Formula; Symmetry; System; Functional; Remark; Result
O vacancy in the interfacial region of orthorhombic HfO₂(100) on amorphous SiO₂; -; 5.8 Å into the orthorhombic HfO2 from interface 1, at a site bonded to 3 Hf; hybrid DFT (HSE06); "one site in one model; this method missed its lab check"; "vertical +2 → +1 transition level above the valence band maximum of orthorhombic HfO₂ 4.92 eV; energy gained by relaxing the defect in charge state +1 from the geometry of charge state +2 1.25 eV; vertical +1 → +2 transition level above the valence band maximum of orthorhombic HfO₂ 2.40 eV; energy gained by relaxing the defect in charge state +2 from the geometry of charge state +1 1.26 eV; total mass-weighted displacement, +2/+1 4.5 amu^½ Å"
4H-SiC; P6₃mc, No. 186; C-C pair (C_Si–Cᵢ), 4H polytype, charge +1, spin 1/2, on the quasi-cubic site of Si, about Cs symmetry, nucleus: Si with 4 C at 1.86 to 1.89 Å, 2.6 Å from the atom with the most spin, mean of 2 alike; r2SCAN on HSE06 geometries; the isotropic part lacks core polarization; "isotropic HFCC of ²⁹Si -55.7 MHz; ²⁹Si dipolar hyperfine coupling T (A∥ = a_iso + 2T) -2.95 MHz"
(0001) surface of ruthenium with every fcc hollow occupied by one hydrogen atom; -; "surface Ru atom (bonded to 2 H and 9 Ru; level with the adsorbate-free surface's top heavy atom) beside reacted SiH2(NEt2)2 (turned into C8H23N2Si (with H from the slab, on Ru)), coverage 0.63 per nm²"; r2SCAN+rVV10; other products may be lower; "d_min(Ru–H) 1.85 Å; longest Ru–H bond 1.87 Å; Ru-Ru bond length (min) 2.59 Å; longest Ru–Ru bond 2.72 Å"
Nb₄N₃; I4/mmm, No. 139; Mo diffusion via vacancies, on Nb's site, paired with a vacancy of Nb; PBEsol on r2SCAN geometries; "not checked against measurements; activation energies built on it missed their lab check"; "activation energy for migration within the (001) plane 3.53 eV; upper bound on the migration barrier for three-dimensional diffusion 4.64 eV; energy of the highest solute–vacancy exchange transition state above the lowest-energy solute–vacancy pair 3.26 eV"